According to PBEsol, the (1 1 0) surface of Cu4 Ni1 Pd1 [P4/mmm, tetragonal] (9.4 Å film) (remark: doubtful) has a DOS near EF (about ±0.2 eV) of 0.541 states/eV per atom.
According to PBEsol, BeZnTeS [Cm] has an average electron effective mass of 0.39 m_0.
According to PBEsol+D3(BJ), As2 In4 P1 Sb1 [P4̄m2, tetragonal] has a calculated E_gap (HOMO-LUMO) of 0.000 eV.
At the PET-OMat-S (machine-learned potential) level, In5 Pt1 [P2₁/m, monoclinic] shows a V/N of 25 Å³/atom.
According to PBEsol, the (0 0 1) surface of perovskite YGaO₃ (10.5 Å film) has a surface energy γ of 1.5 J m⁻².
At the mBEEF level, a neutral O monovacancy (V_{O}) (site 4 of 5) in Li1 Mn1 O5 P1 [P1̄, triclinic] (32-atom cell) shows a total spin moment per cell of 0.000 Bohr magnetons and a largest atomic spin magnetic moment of 3.587 Bohr magnetons.
At the rev-vdW-DF2 level, a (11-20) film of LaTaSi3 (about 9 Å thick (on the ordered crystal's own axes), with Sn for the outermost Si) shows a DOS near EF (about ±0.2 eV) of 0.566 states/eV per atom.
According to HSE06, P substituting for N (site 3 of 8) in Y2Sc5InN8 [R3m] (1 in 24) has a calculated largest energy gap near the Fermi level of 0.764 eV and a calculated E_gap (HOMO-LUMO) of 0.764 eV.